DFT results

hybrid DFT (HSE06) gives the (11-20) surface of layered LiRhO2 (R-3m) (6.1 Å film) a calculated energy gap of 1.25 eV.